Calculated properties

* AlInTe₃ in R3c: DFT-PBEsol shear modulus (Hill average) 17.60 GPa, Young's modulus (Hill average) 47.49 GPa, elastic constant C11 83.07 GPa, elastic constant C12 46.25 GPa, elastic constant C13 33.56 GPa, elastic constant C33 80.42 GPa
* Cu₈NiTi₃ in P3̄m1: PET-OMat-S (machine-learned potential) shear modulus (Hill average) 26.68 GPa, Young's modulus (Hill average) 74.86 GPa, elastic constant C11 174.7 GPa, elastic constant C12 118.1 GPa, elastic constant C13 85.48 GPa, elastic constant C33 228.8 GPa
* ordered GaP₀.₆As₀.₄ in I4̄m2: PET-OMAD-S (machine-learned potential) shear modulus (Hill average) 41.77 GPa, Young's modulus (Hill average) 105.1 GPa, elastic constant C11 135.9 GPa, elastic constant C12 27.66 GPa, elastic constant C13 53.75 GPa, elastic constant C33 108.9 GPa
* AgAl₄CuIr₂ in P4mm: PET-OMat-S (machine-learned potential) shear modulus (Hill average) 43.35 GPa, Young's modulus (Hill average) 117.5 GPa, elastic constant C11 249.4 GPa, elastic constant C12 90.26 GPa, elastic constant C13 116.6 GPa, elastic constant C33 133.2 GPa
* B₂TaTi in Amm2: SevenNet-l3i5 (machine-learned potential) shear modulus (Hill average) 142.1 GPa, Young's modulus (Hill average) 352.5 GPa, Poisson's ratio (Hill average) 0.240, longitudinal speed of sound in a polycrystal 6.637 km/s, transverse speed of sound in a polycrystal 3.880 km/s, elastic Debye temperature 575.8 K
* thortveitite-type Cd₂O₇V₂: DFT-r2SCAN shear modulus (Hill average) 29.65 GPa, Young's modulus (Hill average) 80.60 GPa, Poisson's ratio (Hill average) 0.359, longitudinal speed of sound in a polycrystal 5.375 km/s, transverse speed of sound in a polycrystal 2.520 km/s
* AsCa₂MgN in P4/mmm: optPBE-vdW shear modulus (Hill average) 56.55 GPa, Young's modulus (Hill average) 133.0 GPa, elastic constant C11 145.4 GPa, elastic constant C12 18.13 GPa, elastic constant C13 33.53 GPa, elastic constant C33 155.7 GPa
* Ga₃InP₃Sb in P3m1: DFT-PBEsol shear modulus (Hill average) 36.43 GPa, Young's modulus (Hill average) 92.62 GPa, elastic constant C11 116.6 GPa, elastic constant C12 47.04 GPa, elastic constant C13 33.06 GPa, elastic constant C33 149.0 GPa